Calculated properties

## Zr₂N₂S (space group P6₃/mmc), neutral N vacancy defect (VN), 30-site supercell
PBEsol results
mean outward shift of the defect site's first shell of neighbours: 0.052 Å
largest shift of a host atom: 0.094 Å

## Ba₃HfNb₂O₉ (space group P4/mmm), neutral Ba vacancy defect (VBa) (site 2 of 2), 30-site supercell
r²SCAN results
mean outward shift of the defect site's first shell of neighbours: 0.029 Å
largest shift of a host atom: 0.081 Å

## Ge₂As₂Te₅ (space group P3̄m1), neutral Ge-on-As antisite defect (GeAs), 36-site supercell
rev-vdW-DF2 results
mean outward shift of the defect site's first shell of neighbours: 0.033 Å
largest shift of a host atom: 0.133 Å

## Ag₃Au₅ (space group I4/mmm), neutral Au vacancy defect (VAu) (next to 6 Ag and 6 Au), 32-site supercell
PBEsol results
mean outward shift of the defect site's first shell of neighbours: -0.041 Å
largest shift of a host atom: 0.054 Å